First-principles data

ωB97X-D3(BJ) run on gas-phase protolysis WH2Cp2 + (CH3)2NNH2 → WH(CH3N(CH3)NH)Cp2 + H2 finished: first reactant's reacting W–H bond length = 1.70 Å, W–H Mayer bond order in the first reactant (reacting bond) = 0.90, Hirshfeld stockholder charge of the first reactant's tungsten atom = 0.17 e, d(H–N) of the reacting bond in the second reactant = 1.01 Å, H-N Mayer BO (reacting bond, reactant 2) = 0.99